DFT results

Q: What does PBEsol give for SrMgNi4O8 in I-4m2 (spins ferromagnetic)?
A: The ΔH$_{f}$ is -1.36 eV/atom.

Task: estimate the PBE result for trigonal Ge$_{3}$S$_{2}$Se in P$\bar{3}$m1 (remark: doubtful: it includes the strain energy of another functional's geometry).
Answer: ΔH$_{f}$ -0.21 eV/atom

Q: What does LDA give for monoclinic Pb$_{3}$HfTi$_{2}$O$_{9}$ in Cm?
A: The ΔH$_{f}$ is -2.68 eV/atom.

Task: estimate the rVV10 result for Cu3GeO4 in Cm.
Answer: ΔH$_{f}$ -0.71 eV/atom

Task: estimate the r2SCAN+rVV10 result for monoclinic HfPtS$_{4}$ in C2/m.
Answer: ΔH$_{f}$ -1.11 eV/atom

Task: estimate the PBE result for In2AlP2As in I-4m2 (remark: doubtful: it includes the strain energy of another functional's geometry).
Answer: ΔH$_{f}$ -0.35 eV/atom

Q: What does revPBE give for orthorhombic KScHf$_{2}$O$_{6}$ in Amm2?
A: The ΔH$_{f}$ is -2.98 eV/atom.

In experiments on InS (Pnnm), the formation enthalpy is -33 kcal/mol, or -0.716 eV/atom (298 K).
Task: estimate the PBE result for orthorhombic indium monosulfide in Pnnm (relaxed from P21/c) (remark: doubtful: it includes the strain energy of another functional's geometry).
Answer: ΔH$_{f}$ -0.48 eV/atom

Task: estimate the PBE result for rhombohedral Ge$_{2}$SeTe in R$\bar{3}$m.
Answer: ΔH$_{f}$ -0.13 eV/atom

Task: estimate the r²SCAN result for orthorhombic Ge$_{2}$ZrTiO$_{6}$ in Pmm2.
Answer: ΔH$_{f}$ -2.35 eV/atom

Task: estimate the MACE-MPA-0 (machine-learned potential) result for a sheet of TaZrTiS6.
Answer: ΔH$_{f}$ -1.28 eV/atom

Q: What does PBEsol give for trigonal LuCuS$_{2}$ in P3m1?
A: The ΔH$_{f}$ is -1.39 eV/atom.

Task: estimate the PBEsol result for trigonal Na$_{2}$SO in P31m (remark: doubtful: it includes the strain energy of another functional's geometry).
Answer: ΔH$_{f}$ -1.03 eV/atom

Task: estimate the PBE result for Zn3Se2Te in P-3m1.
Answer: ΔH$_{f}$ -0.32 eV/atom

In the lab, HfO2 (monoclinic, P21/c) shows a formation enthalpy of -1144.7 kJ/mol (298 K).
Task: estimate the PBE result for rutile hafnium oxide.
Answer: ΔH$_{f}$ -3.44 eV/atom

Q: What does LAK give for tetragonal ScYAl$_{2}$O$_{6}$ in I$\bar{4}$2m (remark: doubtful: it includes the strain energy of another functional's geometry)?
A: The ΔH$_{f}$ is -3.49 eV/atom.

Q: What does PBE give for tetragonal Li$_{2}$MnFeO$_{4}$ in I$\bar{4}$m2?
A: The ΔH$_{f}$ is -1.71 eV/atom.

Q: What does PBE give for orthorhombic HfZr$_{3}$O$_{8}$ in Pmm2?
A: The ΔH$_{f}$ is -3.39 eV/atom.

Task: estimate the SCAN result for trigonal Pb$_{2}$Ga$_{2}$Te$_{5}$ in P$\bar{3}$m1 (remark: doubtful: it includes the strain energy of another functional's geometry).
Answer: ΔH$_{f}$ -0.19 eV/atom

Q: What does PET-OMat-S (machine-learned potential) give for trigonal Sn$_{3}$C$_{2}$Ge in P3m1?
A: The ΔH$_{f}$ is 0.72 eV/atom.

Q: What does PBEsol+D3(BJ) give for InGa3TeSe3 in P3m1 (remark: doubtful: it includes the strain energy of another functional's geometry)?
A: The ΔH$_{f}$ is -0.40 eV/atom.

Task: estimate the PBEsol result for orthorhombic In$_{3}$AlN$_{2}$Sb$_{2}$ in Pmm2.
Answer: ΔH$_{f}$ 0.05 eV/atom

Experimentally, SiC (phase not stated) has a formation enthalpy of -65.3 kJ/mol (298 K, marked uncertain).
Task: estimate the PET-OMat-S (machine-learned potential) result for monoclinic silicon carbide in Cm.
Answer: ΔH$_{f}$ 0.45 eV/atom

Q: What does PBEsol give for Y6ZnGaC2 in Fm-3m?
A: The ΔH$_{f}$ is -0.38 eV/atom.